AuSn2 (space group Fm-3m), (111) surface, 7.7 Å film / LDA (remark: doubtful: it includes the strain energy of another functional's geometry) / surface energy σ: 0.53 J m⁻²
YTaC₂ (space group R3̄m), (101̄0) surface, 5.6-Å-thick slab / LDA / surface energy σ: 3.41 J m⁻²